[HSE06 on r2SCAN geometries] a-In-Ga-O (cation ratio In:Ga = 1:5), Ga atom (bonded to 5 O; 2.54 Å from the defect) at interstitial H (charge +1; as a hydroxyl; nearest metals Ga at 2.4 Å, Ga at 2.5 Å, Ga at 2.6 Å, Ga at 2.8 Å and Ga at 3.1 Å) (remark: such values missed their lab check; a learned potential made the glass; includes a lasting rearrangement of the glass): quadrupole interaction constant C_Q of the ⁷¹Ga nucleus = -14.3 MHz